Simulation summary

Compound	System	Functional	Remark	d_avg of the bonds involved in the stretching mode [Å]
otherwise H-terminated Si(110)	band of the Si-Si stretch of SiH3 bonded to Si (mixed with the motion of the slab's own bonds; one mode per cell) at the reacting site after the step SiH3CH3(g) → SiH3* + CH3* (at two bonded surface atoms (bare Si and bare Si)), 1.3 nm² cell	GGA-PBEsol	the product may have lower forms	2.354